Calculated properties

Y2IO6Cl (P2_12_12); DFT (r2SCAN); net magnetization 0.00 μB per atom
K3B6O10Cl (R3m); DFT (r2SCAN); theoretical band gap Eg 6.10 eV
SrBi2O3(TeO3) (Cmc21); DFT (r2SCAN); net magnetization 0.00 μB per atom
CsHgScSe3 (Cmcm); r2SCAN+rVV10; frequency of the lowest-lying optic mode at the zone centre 32 1/cm; top of the phonon spectrum at Γ with the LO–TO correction applied 261 1/cm